Calculated properties

## La2CoNi(11-20) slab [R3m, no. 160], 8.1 Å film
PBEsol results
remark: doubtful: the cell's symmetry or starting geometry may have kept it from a lower structure
average DOS within approximately ±0.2 eV of the Fermi level: 0.768 states/eV per atom

## Ni3Sn4(001) slab [C2/m, no. 12], 5.1 Å film
PBE results
average DOS within approximately ±0.2 eV of the Fermi level: 0.746 states/eV per atom

## ThRhAl(10-10) slab [P-62m, no. 189], 6.1 Å film
PBEsol results
average DOS within approximately ±0.2 eV of the Fermi level: 0.689 states/eV per atom

## 2H-Ag
PBE results
average DOS within approximately ±0.2 eV of the Fermi level: 0.294 states/eV per atom
⟨v_F⟩: 13.08 10⁵ m/s

## TiTaW2(010) slab [Cmm2, no. 35], 4.5 Å film
LDA results
average DOS within approximately ±0.2 eV of the Fermi level: 1.198 states/eV per atom

## Ru2CoPtAl4 [P4/mmm, no. 123]
BLYP results
average DOS within approximately ±0.2 eV of the Fermi level: 0.390 states/eV per atom

## Ta2CSe(010) slab [Imm2, no. 44], 4.8 Å film
r2SCAN results
average DOS within approximately ±0.2 eV of the Fermi level: 0.670 states/eV per atom

## Cs4NF(010) slab [C2/m, no. 12], 9.0 Å film
PBE results
remark: doubtful
average DOS within approximately ±0.2 eV of the Fermi level: 0.580 states/eV per atom